Computed values

With OFR2, we obtain for rock-salt ZrN (+1.6% biaxial strain in the (110) plane, other dimensions held) a density of states within about 0.2 eV of the Fermi energy of 0.343 states/eV per atom, an average Fermi velocity of 9.834 10⁵ m/s, an E<sub>strained</sub> − E<sub>unstrained</sub> of 10.80 meV per atom and an average in-plane stress (σ<sub>xx</sub> + σ<sub>yy</sub>)/2 (tensile > 0) of 9.225 GPa.